Computed values

Ru(cyclo[C(CH2CH3)CCHCHCH])(EtCp) adsorbed on Ru(10-15) by rev-vdW-DF2 → q_ads (Bader) -0.73 e, adsorption-induced work function change at a coverage of one adsorbate per 1.69 nm² -0.89 eV, highest harmonic wavenumber of the adsorbate 3108 1/cm